DFT results

[transition-state theory on PBEsol] single Rh adatom at a B-type step on Rh(111) with 50% In in the edge row, at every other site (remark: the same calculation in r2SCAN+rVV10 missed its lab check on barriers; the adatom is metastable, as it's lower once it enters or rearranges the surface; the added element's arrangement is assumed): hop frequency per pathway on the terrace at 25 °C = 8.4e+08 s⁻¹, hop frequency per pathway on the terrace at 100 °C = 4.1e+09 s⁻¹, hop frequency per pathway on the terrace at 250 °C = 2.5e+10 s⁻¹, hop frequency per pathway on the terrace at 400 °C = 6.6e+10 s⁻¹